{"formula": "BaCoRuO5", "sg": "P-1", "xc": "r2SCAN+U", "second-order elastic constant C11 [GPa]": 163, "second-order elastic constant C12 [GPa]": 65.9, "second-order elastic constant C13 [GPa]": 59.1, "second-order elastic constant C22 [GPa]": 189, "second-order elastic constant C23 [GPa]": 64.8, "second-order elastic constant C33 [GPa]": 184}
{"formula": "K2CeUTe4", "sg": "P2/m", "xc": "r2SCAN+rVV10", "mean Bader basin volume V_Bader of K [Å3]": 22.5, "mean Bader basin volume V_Bader of Ce [Å3]": 23.0, "mean Bader basin volume V_Bader of U [Å3]": 24.8, "mean Bader basin volume V_Bader of Te [Å3]": 51.6}